Simulation summary

BaMg2Pb2 (space group #129) was studied in r2SCAN, where its ΔHf equals -0.51 eV/atom.